Calculated properties

Formula  Space group  Theory  Result
rhombohedral vanadium diselenide (VSe₂)  R3m  DFT (LDA)  density of states within about 0.2 eV of the Fermi energy 0.940 states/eV per atom; Fermi velocity averaged over the Fermi surface 2.058 10⁵ m/s; spin polarization near the Fermi level -11.48 %; largest local magnetic moment (spin contribution) 0.304 μB
monoclinic Hf₂SiC₃  Cm  PW91  density of states within about 0.2 eV of the Fermi energy 0.341 states/eV per atom